* Ga$_{2}$AlPAs$_{2}$ [I$\bar{4}$m2], (100) slab, 7.9 Å film: DFT (PBEsol) surface energy 0.77 J/m²
* NaLiAl$_{2}$Se$_{4}$ [C222$_{1}$]: r²SCAN+D3(BJ) calculated widest gap near the Fermi level 3.308 eV, calculated gap between filled and empty levels 3.308 eV
* FeCu [P4/mmm], (110) slab, 5.2 Å film: DFT (PBEsol) mean distance to the nearest neighbour 2.437 Å, distance between the film's outermost nuclei 3.426 Å, shortest distance between two atoms 2.431 Å
* Bi$_{2}$Sb$_{6}$Se$_{5}$STe$_{6}$ [Pm]: MACE-MPA-0+D3(BJ) (machine-learned potential) volume 29.2 Å³ per atom
* InAl$_{2}$P$_{3}$, (010)-oriented film, about 12 Å thick ({110} on the underlying cubic axes), with Sb for the outermost P: LAK ionization potential 4.62 eV
* La3ScIn2 [P-3m1], (10-10) surface, 9.6 Å film: DFT (PBE) surface energy 0.85 J/m²
* Zn$_{3}$CdAs$_{8}$ [C222], neutral arsenic vacancy (next to 2 As, 1 Cd and 1 Zn), 24-atom cell, from the pure elements: PBE+D3(BJ) (remark: doubtful: it includes the strain energy of another functional's geometry) defect formation energy 1.49 eV
* GaAlPSb [P2221]: revPBE hole mass (harmonic mean over directions) 0.195 m_e
* Pd2Ni3 [C2/m]: DFT (PBE) net moment 0.56 μB per atom
* Ge$_{3}$Si$_{2}$C [Cm], neutral carbon vacancy (next to 1 Ge and 3 Si), 36-atom cell: DFT (PBE) density of states within about 0.4 eV of the Fermi level 0.126 states/eV per atom
* ZrRe2 [P63/mmc], neutral Re vacancy (site 1 of 2), 36-atom cell: DFT (PBEsol) (remark: doubtful: the average over energy may be far from the value at the Fermi level itself, and can even change the other way) density of states within about 0.4 eV of the Fermi level 0.892 states/eV per atom
* Ta$_{10}$Ge$_{3}$Si$_{3}$ [Fmm2], neutral germanium vacancy (next to 1 Si and 8 Ta), 32-atom cell, from the pure elements: MACE-MPA-0 (machine-learned potential) defect formation energy 2.20 eV
* Ni2SbAs [P-6m2], (11-20) surface, 11.3 Å film: DFT (PBEsol) mean distance to the nearest neighbour 2.408 Å, distance between the film's outermost nuclei 9.752 Å, shortest distance between two atoms 2.314 Å
* WMoSi$_{4}$ [Cmmm]: DFT (r2SCAN) energy of formation -0.39 eV per atom
* In$_{3}$P$_{2}$As [P3m1]: DFT (PBE) lattice constant a 4.257 Å, lattice constant c 10.43 Å, density 4.883 g/cm³, mean distance to the nearest neighbour 2.589 Å, shortest distance between two atoms 2.574 Å
* InGa$_{3}$SbP$_{3}$ [R3m]: GFN1-xTB (tight binding) bulk modulus 69 GPa